DFT results

[r²SCAN] Mg3Si2 (space group No. 167): density = 2.18 g/cm³, cohesive energy = 2.97 eV/atom, states at Fermi level = 0.091 per eV per atom
[r²SCAN] MgZn4S5 (space group P3m1): density = 3.67 g/cm³, energy above competing phases = 18 meV/atom, cohesive energy = 3.34 eV/atom
[r²SCAN] K7Mg7H8F13 (space group P-4m2): theoretical band gap = 4.7 eV
[HSE06 with spin-orbit coupling] Tl4CaO3 (space group No. 166): excess of the least direct gap over the band gap by HSE06 with spin-orbit coupling = 0.00 eV, narrowing of HSE06's band gap by spin-orbit coupling = 0.11 eV
[r²SCAN] Ir4Si5 (space group No. 11), (10-1) face: work function = 4.7 eV
[r²SCAN] Ba5Hg2C (space group No. 139): density = 5.84 g/cm³, energy above competing phases = 277 meV/atom, cohesive energy = 2.42 eV/atom, states at Fermi level = 0.87 per eV per atom
[r²SCAN] BaNb2O6 (space group No. 38): formation energy = -3.1 eV per atom
[r²SCAN] SrCa3Ga4Si4 (space group P-6m2): density = 3.76 g/cm³, energy above competing phases = 12 meV/atom, cohesive energy = 3.70 eV/atom, states at Fermi level = 0.30 per eV per atom
[r²SCAN] Mg4Nb2WO12 (space group No. 148): net magnetic moment = 0.0 μB per atom
[r²SCAN] Sc2O2Te (space group No. 139): formation energy = -3.0 eV per atom
[r²SCAN] TmTa2B6 (space group No. 191): coherence length without defects in r2SCAN = 1586 nm, London penetration depth without defects in r2SCAN = 36 nm, product of λ and the phonons' mean square energy in r2SCAN = 934 meV², logarithmic mean energy of the phonons that couple in r2SCAN = 28.8 meV
[r²SCAN] CoFe4Te4 (space group Pmm2): shear modulus = 26 GPa, Young's modulus = 63 GPa
[r²SCAN] SrLa2O4 (space group Fd-3m), (100) surface: surface energy = 0.8 J/m²
[r2SCAN+U, at 300 K with vibrations] CuBe3AlO5 (space group No. 160): volume at 300 K with vibrations by r2SCAN+U = 8.11 Å³ per atom
[r²SCAN] Sr2IrTeO6 (space group C2/m): formation energy = -1.8 eV per atom
[r2SCAN, for the best-conducting or the mean polarisation] KSr2Ta3O9 (space group No. 164): energy of the lowest plasmon for the best-conducting or the mean polarisation = 2.16 eV